Computed values

Formula, Space group, Case, Theory, Result
first transition state in the aqueous oxidation of the Si-H bond of Si(OSiH3)3-H (a cluster model of silicon's native oxide) by H2O2 with F⁻, -, "3 further explicit waters, etchant at 1 mol/L, its parts already together, multistep oxidation; at this point: Si-O forms and H transfer", ωB97M-V/SMD//B3LYP-D4, bond order (Wiberg) of the Si–H linkage to the departing fragment 0.82; IAO net charge q(Si) of the central atom 1.62 e; leaving H atom charge (IAO) -0.21 e; Wiberg bond index of the forming Si–O bond 0.34
β-gallium sesquioxide, "C2/m, No. 12", "gallium interstitial next to aluminum incorporated on the gallium sublattice, charge +3, on the Ga site with 4 O at 1.84 to 1.87 Å", r2SCAN, "avg. Bader charge (2 O sites, 3.1 Å from defect center) -1.37 e; QTAIM charge of a single O atom 3.3 Å away from the defect centre -1.41 e; QTAIM charge of a single Ga atom 3.5 Å away from the defect centre 1.94 e; avg. Bader charge (2 Ga sites, 3.6 Å from defect center) 1.99 e; QTAIM charge of a single Ga atom 3.9 Å away from the defect centre 1.87 e; avg. Bader charge (2 O sites, 3.9 Å from defect center) -1.29 e"